r²SCAN run on amorphous InGaZnO4 (cooled at 3 K/ps), Zn atom (bonded to 5 O at 1.96 to 2.30 Å), defect-free, quenched sample 5 (remark: such values missed their lab check; a learned potential made the glass; the sign means little, as η is near 1) finished: quadrupole coupling C_Q of ⁶⁷Zn = -20.1 MHz, field-gradient asymmetry η = 0.99